r²SCAN predicts that ErCoGe in Pnma, No. 62 (remark: 4f moments left out) has a maximum local magnetic moment of 1.21 μB, a magnetisation μ_0M of 0.00 T, an absolute DOS spin polarization at E_F of 0.00 % and a magnetic energy difference ΔE = E_other − E_FM (lowest-energy other order) of -68 meV per magnetic atom.

r²SCAN predicts that Zr2MnIr3 in R-3m, No. 166 has a maximum local magnetic moment of 3.21 μB, a magnetisation μ_0M of 0.00 T, an absolute DOS spin polarization at E_F of 0.00 % and a magnetic energy difference ΔE = E_other − E_FM (lowest-energy other order) of -39 meV per magnetic atom.